Simulation summary

formula  symmetry  system  theory  remark  result
Ti10Ge5Si  I422  -  r2SCAN meta-GGA  -  bulk modulus 143 GPa
Sc2AsTe  P63/mmc  -  r²SCAN+rVV10, from the optical spectrum  -  plasma energy of the free electrons 3.32 eV
RuRh3Al4  Im-3m  spin-orbit: if heavy  r2SCAN meta-GGA  -  resistivity at 300 K of a square wire 8 nm wide in r2SCAN, with any correction for spin-orbit coupling 25.3 μΩ cm; thermal conductivity of the electrons at 300 K 241 W/(m K)
MnNi2Al3  P4/mmm  -  r2SCAN meta-GGA  -  energy of formation -0.55 eV/atom
Y2MoO6  Ccce  start: r²SCAN, carriers: holes  G0W0 from r²SCAN  or more  hole mass by G0W0, in the heaviest direction 50 mₑ
Tl3BiO3  P213  -  r2SCAN meta-GGA  -  energy of formation -0.86 eV/atom
ZnNi3O4  Pm-3m  temperature: 300, grain: 20  r²SCAN+U  -  share of the heat-carrying phonons' scattering that is by four-phonon collisions at 300 K by the Boltzmann equation in r2SCAN+U 7.6 %; free path beyond which half of the heat is carried at 300 K by the Boltzmann equation in r2SCAN+U 280.2 nm
Gd2MnN2  I4/mmm  -  r2SCAN meta-GGA  -  volume 15.7 Å³/atom
Li2MgSe2  P3m1  -  r²SCAN+rVV10  -  density 3.23 g/cm³; energy above competing phases 45 meV/atom; cohesive energy 3.49 eV/atom
Hf3Mn  Cmcm  -  r2SCAN meta-GGA  -  net moment 0.00 μB/atom
MnPt3O8  Pmc21  -  HSE06 hybrid DFT  -  energy of formation -0.73 eV/atom
LiLuIr2Sn2  P63/mmc  -  DFT (PBEsol)  -  density 12.23 g/cm³; energy above competing phases 44 meV/atom; states at Fermi level 0.57 per eV per atom